compound  case  method  remark  d_min(Si–N) [Å]  maximum bond distance r_max(Si–N) [Å]  bond length between surface Si and adsorbate Cl [Å]
bare β-Si3N4 (10-10) surface  surface Si atom (bonded to 3 N, and to Cl of the adsorbate; 0.4 Å above the adsorbate-free surface's top heavy atom) beside reacted SiMe3Cl (split into C3H9Si (on N) and Cl (on Si)), adsorbed at an areal density of 0.76/nm²  r²SCAN+rVV10  other products may be lower  1.69  1.75  2.05